Simulation summary

crystal  space group  theory  result
MgSn  Amm2  DFT-r2SCAN  ε2^inter(3 eV) 11; ε2^inter(5 eV) 2.2
Ag  R-3m  DFT-r2SCAN  ε2^inter(3 eV) 0.39; ε2^inter(5 eV) 4.0
Zr3NiRu2Ga3  P-62m  DFT-r2SCAN  ε2^inter(3 eV) 19; ε2^inter(5 eV) 12
Ti6Bi2As  P-62m  DFT-r2SCAN  ε2^inter(0.5 eV) 59; ε2^inter(0.75 eV) 40; ε2^inter(1 eV) 34; ε2^inter(1.25 eV) 36; ε2^inter(1.5 eV) 36; ε2^inter(2 eV) 16
TaCrSi4  C2/m  DFT-r2SCAN  ε2^inter(0.5 eV) 20; ε2^inter(0.75 eV) 17; ε2^inter(1 eV) 14; ε2^inter(1.25 eV) 14; ε2^inter(1.5 eV) 14; ε2^inter(2 eV) 17
Rh5GeSi2  Pbam  DFT-r2SCAN  ε2^inter(0.5 eV) 52; ε2^inter(0.75 eV) 44; ε2^inter(1 eV) 34; ε2^inter(1.25 eV) 31; ε2^inter(1.5 eV) 26; ε2^inter(2 eV) 25
In3Sb2  P-3m1  r2SCAN+rVV10  ε2^inter(3 eV) 13; ε2^inter(5 eV) 4.4
Tc3Pd  P63/mmc  DFT-r2SCAN  ε2^inter(0.5 eV) 57; ε2^inter(0.75 eV) 51; ε2^inter(1 eV) 65; ε2^inter(1.25 eV) 44; ε2^inter(1.5 eV) 49; ε2^inter(2 eV) 54